DFT results

With r²SCAN+rVV10, we obtain for copper on the nickel site (Cu_Ni) (3-fold site) in Ti4NbNi3Ge4 [Pm] (1/6 substitution) a density of states N(E) averaged over approximately EF ± 0.4 eV of 0.635 states/eV per atom.

With r²SCAN+rVV10, we obtain for RuCo2NiAl4 [C2] a density of states N(E) averaged over approximately EF ± 0.4 eV of 0.296 states/eV per atom, a spin polarization around the Fermi energy of 19.18 % and a maximum site-projected spin moment of 0.754 Bohr magnetons.

With DFT-LDA, we obtain for carbon on the nitrogen site (C_N) in V3Ga2N [P4_132] (doped with 25% carbon) a density of states N(E) averaged over approximately EF ± 0.4 eV of 0.634 states/eV per atom.

With r2SCAN meta-GGA, we obtain for tin on the niobium site (Sn_Nb) in L12 NbRh3 (doped with 11.1% tin) a density of states N(E) averaged over approximately EF ± 0.4 eV of 0.617 states/eV per atom.

With PBEsol+U, we obtain for neutral oxygen at an interstitial site (O_i) in Y2Ir3Zn [R-3m] (24-atom supercell) a density of states N(E) averaged over approximately EF ± 0.4 eV of 0.667 states/eV per atom.

With HSE06 hybrid DFT, we obtain for Hf3Ta3NbC7 [P1] a density of states N(E) averaged over approximately EF ± 0.4 eV of 0.221 states/eV per atom.

Calculations on a neutral vacancy on the gold sublattice (V_Au) (site 2 of 2) in Au6AgSn [P-6m2] (24-atom supercell) with HSE06 hybrid DFT (remark: doubtful) yield a density of states N(E) averaged over approximately EF ± 0.4 eV of 0.233 states/eV per atom.

Calculations on titanium on the nickel site (Ti_Ni) in L12 Ni3Si (1/24 substitution) with r²SCAN+rVV10 yield a density of states N(E) averaged over approximately EF ± 0.4 eV of 0.567 states/eV per atom.

Calculations on a neutral vacancy on the hafnium sublattice (V_Hf) in SrHfIr2Al [I-4m2] (25-atom supercell) with GAM yield a density of states N(E) averaged over approximately EF ± 0.4 eV of 0.488 states/eV per atom.

With AM05, we obtain for ScNi2Zn [P4/mmm] a density of states N(E) averaged over approximately EF ± 0.4 eV of 0.457 states/eV per atom.

With r²SCAN+SOC, we obtain for bismuth on the tungsten site (Bi_W) (site 1 of 3) in VW3N4 [Pmm2] (1/12 substitution) a density of states N(E) averaged over approximately EF ± 0.4 eV of 0.469 states/eV per atom.

Calculations on lithium on the magnesium site (Li_Mg) (site 1 of 2) in CaMg6Y [P4/mmm] (1/24 substitution) with r2SCAN meta-GGA yield a density of states N(E) averaged over approximately EF ± 0.4 eV of 0.683 states/eV per atom.